First-principles data

A Ga atom (bonded to 4 O; 2.42 Å from the defect) at an O vacancy (charge +2; the missing O was bonded to 2 Ga and 1 Zn; nearest metals Ga at 2.3 Å, Zn at 2.3 Å, Ga at 2.4 Å, Ga at 3.1 Å and Ga at 3.4 Å) in amorphous Ga-Zn-O with Ga:Zn = 2:1 was studied in HSE06 on r2SCAN geometries (remark: such values missed their lab check; a learned potential made the glass), where its nuclear quadrupole coupling constant C_Q of ⁷¹Ga equals 13.4 MHz.
the dissociation of adsorbed COH into adsorbed OH and adsorbed carbon on the Si-terminated HfSi(210) surface (axis setting b < c < a) was studied in RPBE//rev-vdW-DF2, where its forward activation barrier from the adsorbed reactant equals 0.63 eV.
Within RPBE//rev-vdW-DF2, the reaction Ru(cymene)(tmm)* → Ru(cyclo[C(CH(CH3)2)CHCHC(CH2)CHCH])(tmm)* + H* on Ru(0001) precovered with 7.5 NH per nm² (1.59 nm² cell, cymene: p-cymene, tmm: trimethylenemethane) (remark: the layer has a lower arrangement that the search missed; the reactant is unbound in this method, so this means little) is found to have a forward activation barrier from the adsorbed reactant of 2.54 eV.
SiCl$_4$* → SiCl$_3$* + Cl* over RuSi(110) in the CsCl structure type, Ru/Si-terminated, carrying 3.1 PF$_3$/nm² (lateral cell area: 0.97 nm²) was studied in optB88-vdW//rev-vdW-DF2 (remark: the same calculation in rev-vdW-DF2 missed its lab check on clean surfaces' barriers; DFT didn't follow the whole path), where its forward activation barrier from the adsorbed reactant equals 1.02 eV and its transition-state energy referenced to the vapor-phase reactant equals 0.42 eV.
An O atom (bonded to 3 In; 3.66 Å from the defect) at an O vacancy holding two H (charge +2; as one H on metal and a hydroxyl; the missing O was bonded to 3 In; nearest metals In at 2.0 Å, In at 2.1 Å, In at 2.3 Å, Zn at 3.4 Å and In at 3.6 Å) in amorphous In-Zn oxide (In:Zn = 5:1) was studied in DFT (r2SCAN) (remark: not checked against measurements; a learned potential made the glass; without the cell's charged background, about 0.2 eV higher per unit of positive charge; with the core hole its sign may differ), where its initial-state O 1s core-level binding energy shift relative to the O average in the defect-free film equals -0.47 eV and its initial-state chemical shift of the O 1s XPS binding energy from the same atom's defect-free value equals 0.10 eV.
the [Ce(H$_2$PO$_2$)(H$_2$O)$_7$]2+ cation in aqueous media (dodecahedral, doublet, ligand bound by 1 O; ligand, in any protonation state: hypophosphite) was studied in ωB97M-V/SMD//B3LYP-D4 with 12 explicit outer waters, where its intrinsic atomic orbital charge summed over the explicit outer waters equals 0.42 e.
Within PBEsol ΔSCF on HSE06 geometries, an In atom (bonded to 6 O at 2.04 to 2.25 Å; 2.6 Å from the defect's centre; 2.0 Å into the amorphous InGaZn4O7 from the interface) at interstitial H (charge +1; 2.1 Å into the amorphous InGaZn4O7 from the interface) in a stack of a-Al$_2$O$_3$-coated a-InGaZn$_4$O$_7$ (remark: atoms' shifts narrowly missed their lab check; one small model of the interface) is found to have an In 3d BE shift vs. the same atom without the defect of 0.42 eV, an In 3d binding-energy shift excluding final-state screening, vs. the same atom with no defect of 0.41 eV and an In 3d ΔBE, final-state part (with defect minus without, same atom) of 0.01 eV.
an interfacial O-vacancy–NH complex at the orthorhombic Hf$_{0.5}$Zr$_{0.5}$O$_2$(100)/amorphous SiO$_2$ interface (located 0.3 Å inside the orthorhombic Hf$_{0.5}$Zr$_{0.5}$O$_2$ layer from interface 1) was studied in hybrid DFT (HSE06) (remark: one site in one model; a nearby site is lower; a lower state of another sort isn't counted; includes a wider rearrangement of the stack; its depth differs with its charge; not checked against measurements), where its free-radical NH binding energy (positive for binding), total charge +2 unchanged equals 1.69 eV.
C at a vacancy of Au near Au on Al's site in Al$_2$Au (space group Fm$\bar{3}$m, cubic) was studied in DFT (r2SCAN), where its defect relaxation volume (192-site supercell) equals -9.4 Å3, its nearest defect atom–Al distance equals 2.08 angstrom and its QTAIM charge of the C defect atom equals -2.55 e.
One HF molecule in non-crystalline GeO$_2$ (at one cell's bottleneck, in a ring of 9 Ge and 9 O atoms, centred 2.43 Å from the nearest atom of the undisturbed glass, closest contact H to O 1.75 Å, at the transition state) was studied in r2SCAN+rVV10 (remark: a learned potential made the glass), where its sum of the net Bader charges of the molecule's atoms equals -0.04 e, its molecular bond length equals 0.947 angstrom, its displacement of the most displaced atom of the amorphous host equals 0.27 angstrom and its strain energy E$_{strain}$ of the host glass equals 0.19 eV.
a tetragonal P42/nmc ZrO$_2$ (100) film sandwiched between Ru(0001) electrodes under short-circuit conditions (8 cation planes thick, clamped to the polar phase's lattice, pseudocubic indices, fourfold axis in the plane along the polar phase's long axis, hcp Ru strained to fit the film, abrupt single-domain model) was studied in HSE06 band edges on the r2SCAN+rVV10 line-up (remark: this method missed its lab check; the electrode is strained by up to 5.5%; the film's middle turned polar), where its Φ$_{Bn}$ averaged over both interfaces equals 1.96 eV and its average p-type Schottky barrier height of the two interfaces equals 3.58 eV.
Within transition-state theory on HSE06-D3(BJ)//r2SCAN+rVV10 with a ωB97M-V cluster correction, the reaction O-ZnCl* + H2O → O-Zn(OH)* + HCl (co-reactant's ligand exchange; following O-H* + ZnCl2 → O-ZnCl* + HCl; the grafted Zn is bonded to one O and one OH of the surface) on α-cristobalite SiO$_2$(101) with a single-silanol density of 4.9 nm⁻² (lateral cell size 1.63 nm²) (remark: r2SCAN+rVV10 missed its lab check on barriers; the products lie above the transition state) is found to have a log10 of the rate constant (s⁻¹) for reaction from the adsorbed state at 400 °C of 0.8.
N on O's site near the interface of amorphous Al2O3 on amorphous In3GaZn2O8 (0.1 Å into the amorphous In3GaZn2O8 from interface 1) was studied in HISS (remark: one site in one model; shallow levels aren't counted; includes a wider rearrangement of the stack; a more oxidized form may be more stable; its depth differs with its charge), where its stable charge state at the VBM of amorphous In$_3$GaZn$_2$O$_8$ equals 5 e and its thermodynamically stable charge state for E$_F$ at the a-In$_3$GaZn$_2$O$_8$ CBM equals -1 e.
Within DFT (PBEsol), the band of the symmetric Si-H stretch of SiH2 bonded to two Si (one mode per cell) at the reacting site after the step Si2H6(g) → Si2H5* + H* (at two neighbouring top atoms (bare Si and bare Si)) on Si(111) covered with hydrogen except at the reacting site (A$_{cell}$ = 1.2 nm²) (remark: the product may have lower forms) is found to have a wave number (harmonic) of 2108 cm⁻¹.
A surface Rh atom (bonded to 9 Rh, and to O of the adsorbate; 0.1 Å above the adsorbate-free surface's top heavy atom; one of 3 alike) beside intact adsorbed Ti(OMe)4 on bare Rh(111) (coverage 1.01 per nm²) was studied in r2SCAN+rVV10, where its minimum Rh–Rh bond length equals 2.67 angstrom, its upper end of the Rh–Rh bond-length range equals 2.73 angstrom and its r(Rh_surf–O_ads) equals 2.11 angstrom.
Within rev-vdW-DF2, an ordered monolayer of the thiol C6HF5S (R-SH → RS* + ½ H2, R = pentafluorophenyl) on bare Cu(100) (3.16 molecules per nm², 2 per cell) (remark: this kind of calculation missed its lab check; without the metal adatoms that real thiolates bind; such changes were mostly too negative) is found to have a ΔΦ of 0.31 eV.
Within harmonic transition-state theory on rev-vdW-DF2, the reaction Cu(acac)2* → Cu(acac)* + acac* on Al/Cu-terminated η2-CuAl(001) (axes b < c < a) (acac: acetylacetonate) (remark: this method missed its lab check on barriers; it probably has a faster way to split) is found to have a log10(k$_f$/s⁻¹) at 200 °C of 9.5, a log10(k$_f$/s⁻¹) at 300 °C of 10.1, a log10(k$_f$/s⁻¹) at 400 °C of 10.6, a log₁₀(k_−1/s⁻¹), reverse step, per site with θ = 1 for each reacting adsorbate, T = 300 °C of 2.1 and a common logarithm of the reaction probability per molecule striking the surface from the gas at 300 °C of 0.0.
Within optB88-vdW//rev-vdW-DF2, the dissociation HCHO* → HCO* + H* on the Mo(110) surface precovered with 1.1 toluene molecules per nm² (lateral cell area: 1.75 nm²) (remark: the same calculation in rev-vdW-DF2 missed its lab check on clean surfaces' barriers; the clean surface's cell may differ in width) is found to have a ΔE$_{TS}$ relative to the clean surface (gas-phase reference for both) of -0.03 eV.
Within transition-state theory on HSE06-D3(BJ)//r2SCAN+rVV10, the etch step (*Ge)(*GeH)2Ge(OCH3) + HCl(g) → (*Ge)(*GeH)GeCl(OCH3) + *GeH2 (HCl breaking the Ge-Ge chain bond) on Ge(110) with a monolayer of H (one on each outermost Ge atom) (1.36 nm² slab model) (remark: r2SCAN+rVV10 missed its lab check on barriers) is found to have a common logarithm of the rate in s⁻¹ per empty site for crossing the barrier from the gas at 1 Torr and 25 °C of -23.8, a common logarithm of the rate in s⁻¹ per empty site for crossing the barrier from the gas at 1 Torr and 250 °C of -12.3, a common logarithm of the rate in s⁻¹ per empty site for crossing the barrier from the gas at 1 Torr and 600 °C of -6.0, a log10 of the rate constant in s⁻¹ for reaction from the adsorbed state at 25 °C of -19.6, a log10 of the rate constant in s⁻¹ for reaction from the adsorbed state at 250 °C of -5.7 and a log10 of the rate constant in s⁻¹ for reaction from the adsorbed state at 600 °C of 1.8.
Within LAK + defect scattering theory, a H interstitial complexed with a Nb vacancy defect in NbAl$_3$ (space group I4/mmm, tetragonal) (tetragonal D0_22-ordered, space group I4/mmm (No. 139)) (remark: not checked against measurements; only the initial slope, as a whole at.% may add far less; may not be converged with the cell's size) is found to have an orientationally averaged specific residual resistivity (dilute limit) of 93.5 μΩ cm per at.%.
The removal of one surface atom as H2O(g) on surface-hydroxylated (111)-oriented MgO with 13.1 OH/nm² in bridging positions, modified by adsorption of 6.6 HCl/nm² (A = 0.92 nm² per surface cell) was studied in rev-vdW-DF2//r2SCAN+rVV10 (remark: not checked against measurements; a rebuilt layer, which a real surface needn't reach; an upper bound), where its removal energy at the easiest site found, with any ligands taken from the surface equals 1.36 eV.
ZnSe:Na (F-43m, N_Na = 3.4×10²⁰ cm⁻³, 1.56% of Zn sites) (non-SOC calculation, ordered array of neutral impurities, host at its undoped r2SCAN lattice constants) was studied in DFT (r2SCAN) (remark: not checked against measurements), where its ε$_v$ − ε$_F$ equals 0.080 eV and its depth of the Fermi level below the CBM equals 1.929 eV.
A Ga atom (neighbours O at 1.81, 1.82, 1.83 and 1.88 Å; nearest metal Zn at 3.12 Å; 2.46 Å from the defect) at interstitial H (charge +1; as a hydroxyl; nearest metals Zn at 2.5 Å, Ga at 2.5 Å, Ga at 2.5 Å, Ga at 2.6 Å and Zn at 2.8 Å) in amorphous Ga-Zn oxide (Ga:Zn = 1:1) was studied in HSE06 on r2SCAN geometries (remark: such values missed their lab check; a learned potential made the glass; includes a lasting rearrangement of the glass), where its nuclear quadrupole coupling constant C_Q of ⁷¹Ga equals -8.6 MHz and its asymmetry η$_Q$ of the quadrupole coupling tensor equals 0.59.
A Ge atom (in Cl2Ge; bonded to 2 Cl, and to Ta of the surface) of reacted GeCl4 (split into Cl2Ge (on Ta) and 2 × Cl (on Ta)) on structurally distorted (100)-oriented cubic TaN with a bare surface (areal coverage of 0.65 per square nanometer) was studied in r2SCAN+rVV10 (remark: the thin slab distorts; the surface is metastable, as it has a lower form; other products may be lower), where its minimum bond distance r$_{min}$(Ge–Cl) equals 2.55 angstrom, its length of the longest germanium–chlorine bond equals 2.59 angstrom, its length of the Ge-Ta bond to the substrate equals 2.74 angstrom and its z − z(top heavy atom of the adsorbate-free surface) equals 2.1 angstrom.
Within PBE0-D3(BJ)//ωB97X-D3(BJ), the reaction of Zn(C$_2$H$_5$)$_2$ with H$_2$O$_2$ to form Zn(C$_2$H$_5$)(OOH) and C$_2$H$_6$ in the gas phase is found to have an enthalpy of reaction at 298 K of -75.2 kJ/mol.
Within DD-PBE0 on HSE06 geometries, a Ga-for-Al substitution complexed with a Zn-for-Al substitution in corundum (Al$_2$O$_3$) (charge +1, spin 1, about C1 symmetry, nucleus: O with 3 Al at 1.88 to 1.98 Å and 1 Zn at 2.04 Å, 2.63 Å from the atom with the most spin) (remark: HSE06, which gave the structure, may spread the hole too far) is found to have a Fermi contact hyperfine coupling a$_{iso}$ of ¹⁷O of -15.4 MHz, an A$_{dip}$(¹⁷O) (A∥ = A$_{iso}$ + 2A_dip) of -19.1 MHz, a ¹⁷O C$_Q$ of -4.45 MHz and a site spin magnetisation (Voronoi-cell integration) of 0.223 electrons.
Within DFT (PBEsol), the band of the rock of CH3 bonded to Si (mixed with the antisymmetric Si-C stretch of CH3 bonded to Si; the 2nd highest in wavenumber of 3 such; 2 modes per cell) at the reacting site after the step N-H* + SiMe3(NMe2) → N-SiMe3* + HNMe2 on amine-functionalized monoclinic HfO$_2$(001) (3.8 bridging NH$_2$ per nm², 3.8 bridging OH per nm²) (A$_{cell}$ = 1.1 nm²) (remark: not checked against measurements; the product may have lower forms) is found to have a surface-normal component of the infrared intensity per cell of 0.9 km/mol.
Si migration along the Σ9 (221)[1$\bar{1}$0] symmetrical tilt grain boundary in fcc Ir was studied in DFT (PBEsol) (remark: the same calculation in r2SCAN missed its lab check), where its relative energy of substitutional Si, referenced to the most stable Si state there equals 0.01 eV, its E(Si_Ir + V_Ir pair) − E(most stable Si state there) equals 1.32 eV and its excess energy of interstitial or interstitialcy Si over the most favorable Si state there equals 0.00 eV.
Cd on In's site in wurtzite InN (space group P63mc) (with the pure elements as reservoirs) was studied in hybrid DFT (HSE06) (remark: an unsure finite-size correction; not checked against measurements), where its defect formation energy of the -1 charge state for E$_F$ at the valence band edge equals 3.00 eV.
An O atom (bonded to 2 In and 1 Ga; 3.00 Å from the defect) at an O vacancy holding one H (charge -1; as H on metal; the missing O was bonded to 2 In and 1 Ga; nearest metals Ga at 1.9 Å, In at 2.3 Å, In at 2.5 Å, In at 3.6 Å and Ga at 3.7 Å) in amorphous In-Ga-O with In:Ga = 1:1 was studied in HSE06 on r2SCAN geometries (remark: such values missed their lab check; a learned potential made the glass; it may ionize in a larger cell; metals trap two of the electrons, and in HSE06 such forms are almost never as stable as charge +1), where its ¹⁷O NMR quadrupolar coupling parameter C_Q equals 3.97 MHz.
The reaction B-O + CH3OH → B-OCH3 + H-O of one molecule with one B-O bond in BPSG with an atomic ratio B:P:Si = 3:2:14 (modeled as Si$_{28}$B$_6$P$_4$O$_{75}$) (for cleavage of one typical 1.35 Å bond between the B under attack (bound to 3 O) and the departing O (bound to 1 B and 1 Si, bond angle 149°)) was studied in transition-state theory on r2SCAN+rVV10 (remark: not checked against measurements; the glass is a bond-switching model; may be several orders of magnitude too high; the attacked bond doesn't fully break; no tunnelling or back reaction), where its log10(k/s⁻¹) at 25 °C, with the molecule already next to the bond equals -6.1.
Within r2SCAN on HSE06 geometries, a Zr-for-La substitution complexed with a native O interstitial in hexagonal La$_2$O$_3$ (charge state 0, total spin 1/2, point group approx. Cs) (remark: this charge is never the stable one) is found to have a net unpaired spin on all lanthanum atoms combined of 0.00 electrons, a net unpaired spin on all oxygen atoms combined of 1.00 electrons and a net unpaired spin on all zirconium atoms combined of 0.00 electrons.